Re2WTi (11-20) (R-3m) by GGA-PBEsol → surface energy 3.5 J/m²
NbTa2B2 (221) (Cmmm) by r²SCAN → work function 4.4 eV
PdMg6O8 (Fm-3m) by HSE06 → net moment 0.0 μB per atom
PbAs2O6 (P6_3/mcm), temperature: 300 by r²SCAN → lattice thermal conductivity along c at 300 K by the Boltzmann equation in r2SCAN 4.16 W/(m K)
Cd2SiO4 (R-3) by r2SCAN0 → energy of formation -2.1 eV per atom
W4Ta3GeSi13 (113) (C2) by r2SCAN+rVV10 → surface energy 2.2 J/m²
SnAl4Ga2LiAs7 (R3m) by HSE06 → theoretical least direct gap 1.87 eV
WMn2 (P63/mmc) by r²SCAN → net moment 0.0 μB per atom